Calculated properties

## GeScSbSe₂Te₂ [I4̄m2, no. 119], under uniaxial strain of -2.4% in the [001] direction
SevenNet-0 (machine-learned potential) results
energy relative to the unstrained cell: 4.588 meV/atom
uniaxial stress, positive in tension: -2.210 GPa

## ZrTi₂N₃ [P2/m, no. 10], under uniaxial strain of +1.2% in the [010] direction
PET-OMAD-S (machine-learned potential) results
energy relative to the unstrained cell: 1.496 meV/atom
uniaxial stress, positive in tension: 3.875 GPa

## TaMo₅ [P2/m, no. 10], under uniaxial strain of +3% in the [010] direction
EAM (force field) results
energy relative to the unstrained cell: 12.92 meV/atom
uniaxial stress, positive in tension: 8.715 GPa

## rock-salt PbTe [Fm-3m], +1% uniaxial strain along [001]
revPBE results
energy relative to the unstrained cell: 1.001 meV/atom
uniaxial stress, positive in tension: 0.878 GPa

## anti-K2NiF4-type Ca₄As₂O, under uniaxial strain of +1% in the [001] direction
MACE-MPA-0 (machine-learned potential) results
energy relative to the unstrained cell: 0.610 meV/atom
uniaxial stress, positive in tension: 0.834 GPa

## GeBiSb₃Te₇ [P3m1, no. 156], biaxial ε∥ = -3.6%, (0001) plane
rev-vdW-DF2 results
energy relative to the unstrained cell: 19.33 meV/atom
mean in-plane stress, positive in tension: -2.778 GPa

## ordered Sc₀.₅Al₀.₅N [P4/mmm, no. 123], biaxial ε∥ = +2.4%, (100) plane
revPBE results
energy relative to the unstrained cell: 17.62 meV/atom
mean in-plane stress, positive in tension: 11.04 GPa

## ordered Mg₀.₅Zn₀.₅O [R3̄m, no. 166], biaxial ε∥ = -1.6%, (0001) plane
PBE results
energy relative to the unstrained cell: 5.814 meV/atom
mean in-plane stress, positive in tension: -5.777 GPa

## ZnGaAlO₄ [Imma, no. 74], biaxial ε∥ = +1.2%, (001) plane
SevenNet-l3i5 (machine-learned potential) results
energy relative to the unstrained cell: 1.993 meV/atom
mean in-plane stress, positive in tension: 2.566 GPa

## ScNi6AsP3 [P-6m2], +1.2% uniaxial strain along [0001]
PET-OMAD-S (machine-learned potential) results
energy relative to the unstrained cell: 1.050 meV/atom
uniaxial stress, positive in tension: 2.263 GPa

## In3GaP4 [P-43m], -3.6% uniaxial strain along [110], other dimensions held
PET-OMat-S (machine-learned potential) results
energy relative to the unstrained cell: 12.19 meV/atom
uniaxial stress, positive in tension: -4.451 GPa

## ordered Hf₀.₅Zr₀.₅O₂ [P4̄m2, no. 115], biaxial ε∥ = -3%, (100) plane
LAK results
energy relative to the unstrained cell: 20.99 meV/atom
mean in-plane stress, positive in tension: -9.860 GPa

## Fe₄Co₂PtNi [C2/m, no. 12], biaxial ε∥ = -1%, (001) plane
EAM (force field) results
energy relative to the unstrained cell: 2.335 meV/atom
mean in-plane stress, positive in tension: -3.340 GPa

## PbHg₂ZnTe₄ [Pmm2, no. 25], biaxial ε∥ = +1%, (001) plane
PBEsol results
energy relative to the unstrained cell: 0.571 meV/atom
mean in-plane stress, positive in tension: 0.272 GPa

## galena (PbS) [Fm-3m], +1.2% uniaxial strain along [001]
r2SCAN results
energy relative to the unstrained cell: 1.548 meV/atom
uniaxial stress, positive in tension: 1.567 GPa

## Hg4S2SeTe [P3m1], -2% biaxial strain in the (11-20) plane
PET-OMat-S (machine-learned potential) results
energy relative to the unstrained cell: 4.679 meV/atom
mean in-plane stress, positive in tension: -1.184 GPa

## ordered In₀.₅Ga₀.₅N [P3m1, no. 156], under uniaxial strain of +2% in the [112̄0] direction
MACE-MPA-0 (machine-learned potential) results
energy relative to the unstrained cell: 2.703 meV/atom
uniaxial stress, positive in tension: 3.125 GPa

## Sr₂Y₂CP₂ [P6̄m2, no. 187], under uniaxial strain of +1.5% in the [11̄00] direction
PET-MAD-S 1.6 (machine-learned potential) results
energy relative to the unstrained cell: 1.336 meV/atom
uniaxial stress, positive in tension: 1.047 GPa

## AgTaO3 [Pm-3m], +1.5% biaxial strain in the (001) plane
PET-OMat-S (machine-learned potential) results
energy relative to the unstrained cell: 7.767 meV/atom
mean in-plane stress, positive in tension: 6.290 GPa

## cubic strontium fluoride, biaxial ε∥ = -0.5%, (110) plane
r2SCAN results
energy relative to the unstrained cell: 0.325 meV/atom
mean in-plane stress, positive in tension: -0.652 GPa

## Mg₃S₂Se [P3̄m1, no. 164], biaxial ε∥ = +1%, (112̄0) plane
LDA results
energy relative to the unstrained cell: 1.777 meV/atom
mean in-plane stress, positive in tension: 1.622 GPa

## InAlO₃ [Imma, no. 74], biaxial ε∥ = +2%, (010) plane
CHGNet 0.3.0+D3(BJ) (machine-learned potential) results
energy relative to the unstrained cell: 8.723 meV/atom
mean in-plane stress, positive in tension: 6.848 GPa

## Ga₃Al₃N₅P [Cm, no. 8], biaxial ε∥ = -1.5%, (001) plane
PBEsol results
energy relative to the unstrained cell: 5.225 meV/atom
mean in-plane stress, positive in tension: -4.543 GPa

## ordered Mg₀.₅Zn₀.₅Ga₂O₄ [F4̄3m, no. 216], biaxial ε∥ = +1.2%, (110) plane
GFN1-xTB (tight binding) results
energy relative to the unstrained cell: 1.740 meV/atom
mean in-plane stress, positive in tension: 2.006 GPa